Crystal; Case; Functional; Remark; Result
Si(100)-2×1 fully covered by Br-Si-Si-Br dimers; recoil ejection of Si from the surface, outward normal kick, Si site with 4 Si-Si bonds to the surface, 3.31 Å down from the uppermost atom, 1.18 nm² surface cell at 0 K; r²SCAN molecular dynamics; "this method missed its lab check on differences between elements' cohesive energies; it probably has to squeeze past another atom; a weaker kick sends it skimming sideways, and might free it in the end"; "recoil energy threshold 17.1 eV; ratio of the threshold recoil energy T_th to the fixed-atom removal energy E_rem 1.93"
initially bare monoclinic HfO2(-111), then modified (added HF: 0.8 per nm²); recoil ejection of HfF from the surface, kick along the outward normal to the group HfF as a whole with ligands that it shared with its neighbours, which has 6 Hf-O and 1 F-Hf bonds to the surface and whose Hf lies 1.71 Å below the highest atom, 1.31 nm² cell at 0 K; r²SCAN molecular dynamics; "not checked against measurements; may be off, as the trajectory didn't conserve energy well; it passes close to another atom; the threshold for a recoil of one of its atoms alone could be quite different"; minimum recoil energy for the Hf to leave as HfFO(OH) 16.4 eV